Crystal	Space group	System	Functional	Computed minimum direct energy gap [eV]
monoclinic CaOF	C2/m	+3.6% (001) biaxial strain	mBEEF	4.911